Calculated properties

1. Sc2Zn15Al2 in R-3m: r2SCAN meta-GGA volume-normalised absorption cross-section of a small spherical particle in water over 400–700 nm 7.7 μm²/μm³, volume-normalised absorption cross-section of a small spherical particle in water over 700–1350 nm 3.4 μm²/μm³
2. MoTa2 in Cmcm: r2SCAN meta-GGA volume-normalised absorption cross-section of a small spherical particle in water over 400–700 nm 13 μm²/μm³, volume-normalised absorption cross-section of a small spherical particle in water over 700–1350 nm 4.8 μm²/μm³
3. La2AgAu2 in P4/mbm: r2SCAN meta-GGA volume-normalised absorption cross-section of a small spherical particle in water over 400–700 nm 30 μm²/μm³, volume-normalised absorption cross-section of a small spherical particle in water over 700–1350 nm 6.3 μm²/μm³
4. CuRh2Sc3 in P4/mmm: r2SCAN meta-GGA volume-normalised absorption cross-section of a small spherical particle in water over 400–700 nm 24 μm²/μm³, volume-normalised absorption cross-section of a small spherical particle in water over 700–1350 nm 6.0 μm²/μm³
5. CaSrN in C2/m: r2SCAN+rVV10 volume-normalised absorption cross-section of a small spherical particle in water over 400–700 nm 12 μm²/μm³, volume-normalised absorption cross-section of a small spherical particle in water over 700–1350 nm 16 μm²/μm³
6. CaYRhGe2 in C2/m: r2SCAN meta-GGA volume-normalised absorption cross-section of a small spherical particle in water over 400–700 nm 15 μm²/μm³, volume-normalised absorption cross-section of a small spherical particle in water over 700–1350 nm 5.6 μm²/μm³
7. BaScMgPt2 in I-4m2: r2SCAN meta-GGA volume-normalised absorption cross-section of a small spherical particle in water over 400–700 nm 21 μm²/μm³, volume-normalised absorption cross-section of a small spherical particle in water over 700–1350 nm 6.6 μm²/μm³
8. In5PdNiSr in Imm2: r2SCAN meta-GGA volume-normalised absorption cross-section of a small spherical particle in water over 400–700 nm 17 μm²/μm³, volume-normalised absorption cross-section of a small spherical particle in water over 700–1350 nm 4.0 μm²/μm³
9. Ag3Te2S in Cmcm: r2SCAN+rVV10 volume-normalised absorption cross-section of a small spherical particle in water over 400–700 nm 13 μm²/μm³, volume-normalised absorption cross-section of a small spherical particle in water over 700–1350 nm 16 μm²/μm³
10. La2AgAl3 in Fmmm: r2SCAN meta-GGA volume-normalised absorption cross-section of a small spherical particle in water over 400–700 nm 21 μm²/μm³, volume-normalised absorption cross-section of a small spherical particle in water over 700–1350 nm 6.7 μm²/μm³
11. Cr3Hf2Si in P63/mmc: r2SCAN meta-GGA volume-normalised absorption cross-section of a small spherical particle in water over 400–700 nm 12 μm²/μm³, volume-normalised absorption cross-section of a small spherical particle in water over 700–1350 nm 3.6 μm²/μm³
12. Au5TiSc4 in P4/mmm: r2SCAN meta-GGA volume-normalised absorption cross-section of a small spherical particle in water over 400–700 nm 27 μm²/μm³, volume-normalised absorption cross-section of a small spherical particle in water over 700–1350 nm 8.2 μm²/μm³
13. BaNiAs in Pnma: r2SCAN+rVV10 volume-normalised absorption cross-section of a small spherical particle in water over 400–700 nm 19 μm²/μm³, volume-normalised absorption cross-section of a small spherical particle in water over 700–1350 nm 5.6 μm²/μm³
14. ZnAu6Ba2Si in Fm-3m: r2SCAN meta-GGA volume-normalised absorption cross-section of a small spherical particle in water over 400–700 nm 21 μm²/μm³, volume-normalised absorption cross-section of a small spherical particle in water over 700–1350 nm 8.2 μm²/μm³
15. Zn4InSn in F-43m: r2SCAN meta-GGA volume-normalised absorption cross-section of a small spherical particle in water over 400–700 nm 2.3 μm²/μm³, volume-normalised absorption cross-section of a small spherical particle in water over 700–1350 nm 0.59 μm²/μm³
16. Ca2PtAl in R3m: r2SCAN+rVV10 volume-normalised absorption cross-section of a small spherical particle in water over 400–700 nm 46 μm²/μm³, volume-normalised absorption cross-section of a small spherical particle in water over 700–1350 nm 9.0 μm²/μm³